rhombohedral Ta-Mo compound Ta₃Mo₄ (R3̄m, rhombohedral)
functional: DFT (r2SCAN)
CIELAB lightness L*: 80
CIELAB a*: 1
yellowness (b*): 2
colour coordinate C* (CIELAB): 2

Mg3Pt2AuGa3 (P-62m)
functional: DFT (r2SCAN)
CIELAB lightness L*: 90
CIELAB a*: -4
yellowness (b*): 8
colour coordinate C* (CIELAB): 9

Ba3Pd3Ge (Cmcm)
functional: DFT (r2SCAN)
CIELAB lightness L*: 72
CIELAB a*: 0.00
yellowness (b*): 2
colour coordinate C* (CIELAB): 2

orthorhombic Ti-Ta-W compound TiTaW₁₄ (Cmmm, orthorhombic)
functional: DFT (r2SCAN)
CIELAB lightness L*: 79
CIELAB a*: 2
yellowness (b*): 3
colour coordinate C* (CIELAB): 3

Fe2RuGe (F-43m)
functional: DFT (r2SCAN)
CIELAB lightness L*: 82
CIELAB a*: -1
yellowness (b*): 12
colour coordinate C* (CIELAB): 12

CaPtP (P213)
functional: DFT (r2SCAN)
CIELAB lightness L*: 71
CIELAB a*: 1
yellowness (b*): -1
colour coordinate C* (CIELAB): 1

orthorhombic NiIrGe₂ (nickel iridium germanide) (Pmc2₁, orthorhombic)
functional: DFT (r2SCAN)
CIELAB lightness L*: 76
CIELAB a*: 2
yellowness (b*): 2
colour coordinate C* (CIELAB): 2

orthorhombic Hf-Ru-Rh compound Hf₆Ru₅Rh (Immm, orthorhombic)
functional: DFT (r2SCAN)
CIELAB lightness L*: 74
CIELAB a*: 2
yellowness (b*): 4
colour coordinate C* (CIELAB): 4